| Compound | Space group | Method | Surface energy of the most stable facet and termination [J m⁻²] | Electron work function for the energetically most favorable surface orientation and termination [eV] |
|---|---|---|---|---|
| Al8NbMo3N16H8 | P63/mmc | r²SCAN | 0.06 | 1.05 |